According to BEEF-vdW, Co2SrAs2 (space group I4/mmm) has a magnetic moment per atom of 0.2 μB/atom.